Simulation summary

formula, symmetry, method, remark, E_f [eV/atom]
TiP2S6, Fdd2, PBEsol, -, -0.61
Fe5Ge2MnSn2, No. 8, revTPSS, doubtful: it includes the strain energy of another functional's geometry, -0.11
Al3As3P2Sb2, No. 160, PBE, -, -0.11
ordered Ta0.5Nb0.5P, No. 8, PW91, doubtful: it includes the strain energy of another functional's geometry, -0.71
Hf5ZrN6, P-6m2, r2SCAN, doubtful: it includes the strain energy of another functional's geometry, -1.97
Co2CsNbO6, No. 31, PBE+U, -, -1.93
AlAuCs2I6, No. 123, r2SCAN, -, -1.10
TiCoAl2, P4/mmm, RPBE, doubtful: it includes the strain energy of another functional's geometry, -0.46
AsCs2PZr, No. 71, SevenNet-l3i5 (machine-learned potential), doubtful: it relaxed to a cell whose proportions differ from the given one's by over 8%, -0.37
ordered PbS0.5Se0.5, No. 123, PBE, -, -0.54
AuCuSn2, No. 58, PBEsol, -, -0.14
AgAu4InLa2, No. 166, optB86b-vdW, doubtful: it includes the strain energy of another functional's geometry, -0.65